Simulation summary

crystal	space group	functional	remark	E_form [eV per atom]
Ti3VNiZn	Imm2	DFT (LDA)	doubtful: it includes the strain energy of another functional's geometry	-0.14
2H-VTe₂	-	TM	doubtful: it includes the strain energy of another functional's geometry	-0.37
cubic LiScRhSb	F-43m	optB88-vdW	-	-0.84
monoclinic Cd₂Mg₂SeS₃	C2	hybrid DFT (HSE06)	-	-1.15
monoclinic YInSe₂S	Cc	DFT-PBEsol	-	-1.19
Hf2TaIn	P4/mmm	PET-OMat-S (machine-learned potential)	-	-0.10
monoclinic Nb₂Ta	C2/m	DFT (LDA)	-	-0.01
monoclinic Cd₂Sn₂S₃Se	Cm	SevenNet-l3i5 (machine-learned potential)	-	-0.45
orthorhombic AgInSSe	I2₁2₁2₁	DFT (r2SCAN)	-	-0.56
tetragonal Li₅PTe	P4/mmm	MS0	-	-0.84
tetragonal LaAg₄Ga₂	I4/mmm	rMS-RPBEl	-	-0.25
RbLiO	F-43m	DFT (LDA)	-	-1.11
monoclinic Sn₃ZnO₄	Pm	DFT (r2SCAN)	-	-1.29
Cs2HgF5	P4/mmm	DFT (r2SCAN)	-	-2.17
Zr6Cr3Ir2Pt	Cmmm	SevenNet-0 (machine-learned potential)	-	-0.49
hexagonal NbPdSi	P-62m	hybrid DFT (HSE06)	doubtful: it includes the strain energy of another functional's geometry	-0.74
monoclinic ordered Mg₀.₇₅Cd₀.₂₅O	C2/m	DFT (r2SCAN)	-	-2.48
CoRh4Al5	P4/m	hybrid DFT (HSE06)	doubtful: it includes the strain energy of another functional's geometry	-1.17
MgCaZn3Te5	Imm2	DFT (r2SCAN)	-	-0.84
monoclinic ordered WTe₀.₂₅Se₁.₇₅	Cm	optB88-vdW	doubtful: it includes the strain energy of another functional's geometry	-0.44
orthorhombic Sc₂CuAl	Amm2	PET-OMAD-S (machine-learned potential)	-	-0.30
rhombohedral Cs₄BeSb₂	R-3m	DFT-PBEsol	-	-0.37
CaZnCl4	I41/a	hybrid DFT (HSE06)	-	-1.91
orthorhombic InGa₅PAs₅	Pmm2	hybrid DFT (HSE06)	doubtful: it includes the strain energy of another functional's geometry	-0.43